DFT results

When the band of the O-H stretch of weakly hydrogen-bonded OH bonded to two Al (3 modes per cell) at the reacting site after the step O-H* + HfBr4 → O-HfBr3* + HBr on hydroxylated α-Al2O3(0001), with 15.3 bridging OH per nm² (1.4 nm² cell) is calculated with GGA-PBEsol (remark: the product may have lower forms), the mean internuclear distance r of the bonds taking part in the stretch is 0.980 angstrom.
When the complex formed by a tantalum substitutional on hafnium and a magnesium substitutional on hafnium (TaHf–MgHf) in HfZrO4 (hafnium zirconate) [Pc] (polar orthorhombic phase, Hf and Zr in alternate (001) planes, charge 0, spin 1/2, about C1 symmetry, nucleus: Hf with 7 O at 2.02 to 2.27 Å, 2.27 Å from the atom with the most spin) is calculated with HSE (remark: the isotropic part lacks core polarization), the Hf-177 isotropic HFCC is -15.2 MHz and the ¹⁷⁷Hf anisotropic hyperfine parameter b (A∥ = a + 2b) is -0.81 MHz.
We ran HSE on titanium in an interstitial position (Ti(i)) in HfSiO4 (hafnium(IV) silicate) [I4_1/amd] and found that its nearest-neighbor Ti-O distance (charge state +4) is 1.73 angstrom, its nearest-neighbor Ti-O distance (charge state +3) is 1.96 angstrom, its nearest-neighbor Ti-O distance (charge state +2) is 2.03 angstrom, its nearest-neighbor Ti-O distance (charge state +1) is 2.07 angstrom, its nearest-neighbor Ti-O distance (charge state -1) is 1.91 angstrom and its nearest-neighbor Ti-O distance (charge state -2) is 2.01 angstrom.
When the removal of one surface atom as GeF4(g) on H-terminated Ge(111) (one H per top Ge atom) with 4.8 H per nm² replaced by F (1.25 nm² cell) is calculated with r2SCAN+rVV10 (remark: not checked against measurements; an upper bound), the energy cost of removal at the easiest site found, with any ligands abstracted from the surface is 4.58 eV.